First-principles data

Formula & Symmetry & System & Functional & Remark & Result \\
\hline
Hf$_{3}$TiS$_{5}$Se$_{3}$ & Cm & freestanding sheet, 1L nanosheet & rVV10 & - & calculated direct gap E$_{g}$,dir 0.521 eV \\
KLuO$_{2}$ & R$\bar{3}$m & neutral lutetium on the potassium site, pure-element reservoirs, 28-atom supercell & LDA & doubtful: it includes the strain energy of another functional's geometry & formation energy E$_{f}$ 2.41 eV \\
Hg$_{3}$STe$_{2}$(100) slab & I$\bar{4}$m2 & slab thickness = 4.5 Å & N12-SX & - & calculated VBM–CBM gap 1.53 eV \\
CuPS(010) slab & Pnma & slab thickness = 3.5 Å & LDA & doubtful: it includes the strain energy of another functional's geometry & E$_{surf}$ 0.57 J/m^2 \\
Ti5Ta5W2 & C2/m & Nb substituting for Ta (site 1 of 3), 1 in 15 & r2SCAN & - & lattice parameter along the a axis 13.76 Å; b 4.578 Å; unit-cell parameter c 7.963 Å; avg. dopant–NN distance (8 neighbors) 2.792 Å; relative change in volume per atom -0.040 % \\
BaAu$_{2}$SnSb(100) slab & I$\bar{4}$m2 & slab thickness = 7.1 Å & r2SCAN+D3(BJ)-ATM & - & E$_{surf}$ 0.76 J/m^2 \\
Th$_{3}$Sb$_{4}$ & I$\bar{4}$3d & neutral hydrogen at an interstitial site, 28-atom simulation cell & r2SCAN & - & displacement d$_{max}$ of the most displaced host atom 0.261 Å \\
Mg$_{6}$ZnAl & C2/m & neutral zinc interstitial, pure-element reservoirs, 32-atom supercell & HSE06 & doubtful: it includes the strain energy of another functional's geometry & formation energy E$_{f}$ 1.08 eV \\